HSE06 on r2SCAN geometries gives an O atom (bonded to 2 In and 2 Zn at 1.93 to 2.37 Å) in low-density amorphous structure of InGaZnO4 at 5.53 grams per cubic centimetre (non-defective cell, melt-quench realization 5) (remark: such values missed their lab check; a learned potential made the glass) a ¹⁷O NMR quadrupolar coupling parameter C_Q of 3.19 MHz.